We ran harmonic transition-state theory on optB88-vdW//rev-vdW-DF2 on O2* → 2 O* on acac-precovered Ru(0001) (1.9 acac/nm²) (1.59 nm² cell, acac: acetylacetonate) (remark: the same calculation in rev-vdW-DF2 missed its lab check on clean surfaces' barriers; an adsorbed state may be short-lived; no saddle, as the path falls straight to the products) and found that its log₁₀ of the forward rate constant k_f (s⁻¹) at 200 °C is 11.3, its log₁₀ of the forward rate constant k_f (s⁻¹) at 300 °C is 11.6 and its log₁₀ of the forward rate constant k_f (s⁻¹) at 400 °C is 11.7.